crystal & symmetry & functional & ω$_{p}$,max [eV] & ω$_{p}$,max/ω$_{p}$,mid \\
\hline
Y10C4I11 & C2/m & r²SCAN+rVV10 & 2.63 & 5.2 \\
Ba$_{2}$Mo$_{3}$As$_{3}$ & P-6m2 & r²SCAN+rVV10 & 2.74 & 2.9 \\